First-principles data

Q: What does DFT (r2SCAN) give for a Ti atom (bonded to 1 O at 1.96 Å, 5 N at 2.02 to 2.35 Å and 1 F at 2.08 Å; bonded to the added F; in the electrode's outer plane) at F on O's site (2.0 Å into the monoclinic ZrO2(010) from the electrode's outer plane) in a stack of TiN(001)/m-ZrO2(010)/TiN(001) stack with 5.5 extra O atoms per nm² (remark: one small model of the interface)?
A: The q_Bader(Ti) in the ground state is 2.11 e.

Q: What does DFT (r2SCAN) give for a defect pair of S substituting for O and Ti substituting for Hf in baddeleyite-type hafnium dioxide (charge 0, on the O site with 4 Hf at 2.14 to 2.25 Å, atom: Ti with 5 O at 1.82 to 2.48 Å and 1 S at 2.29 Å, part of the defect)?
A: The Ti Bader charge q (ground state) is 2.21 e.

Task: estimate the r2SCAN on r2SCAN+rVV10 geometries result for a Ti atom (in C9H21O3Ti; bonded to 3 O, and to 2 O of the surface) of reacted Ti(OiPr)4 (split into C9H21O3Ti (on O and Zr) and C3H7O (on Zr)) on clean (-111) face of ZrO2 in the monoclinic phase (surface concentration Γ = 0.56 nm⁻²) (remark: other products may be lower).
Answer: ground-state q_Bader(Ti) 2.24 e

Task: estimate the r2SCAN on r2SCAN+rVV10 geometries result for a surface Ti atom (bonded to 5 O, and to Br of the adsorbate; 2.4 Å below the adsorbate-free surface's top heavy atom) beside reacted HBr (split into Br (on Ti) and H (on O)) on chlorinated rutile TiO2(110), with 2.6 terminal Cl and 2.6 bridging Cl per nm² (surface concentration Γ = 0.87 nm⁻²) (remark: other products may be lower; less sure, as electrons probably drifted into a level that the hole pulls down).
Answer: Bader charge on Ti in the core-hole state, including the charge of the hole 2.01 e

Q: What does DFT (r2SCAN) give for a Ti atom (bonded to 4 N at 2.00 to 2.09 Å, 1 F at 2.27 Å and 1 O at 2.29 Å; bonded to the added F; in the electrode's outer plane) at F on N's site (in the electrode's outer plane) in a stack of monoclinic HfO2(010) between TiN(001) electrodes (remark: one small model of the interface; the stack has a lower, rebuilt form)?
A: The q_Bader(Ti) in the ground state is 1.76 e.

Q: What does r2SCAN on r2SCAN+rVV10 geometries give for a surface Ti atom (bonded to 5 Si, and to 2 C of the adsorbate; level with the adsorbate-free surface's top heavy atom) beside intact adsorbed Mo(CO)6 on TiSi2(001) (Strukturbericht C54, clean surface) (surface concentration Γ = 0.64 nm⁻²) (remark: the thin slab distorts; the surface is metastable, as it has a lower form; at best metastable, as a reacted form is lower)?
A: The ground-state q_Bader(Ti) is 1.40 e and the Bader charge on Ti in the core-hole state, including the charge of the hole is 1.00 e.

Task: estimate the r2SCAN on r2SCAN+rVV10 geometries result for a surface Ti atom (bonded to 5 N, and to Se of the adsorbate; 0.1 Å below the adsorbate-free surface's top heavy atom) beside intact adsorbed H2Se on bare TiN (100) substrate (surface concentration Γ = 0.86 nm⁻²).
Answer: ground-state q_Bader(Ti) 1.80 e and Bader charge on Ti in the core-hole state, including the charge of the hole 1.43 e

Q: What does DFT (r2SCAN) give for a Ti interstitial defect in hafnium(IV) carbide [No. 225]?
A: The Ti Bader charge is 1.24 e, the Ti site moment, m(Ti) is 0 μB, the relaxation volume ΔV_rel is 22.0 Å³, the minimum Ti-C distance is 1.99 Å and the minimum Ti-Hf distance is 2.40 Å.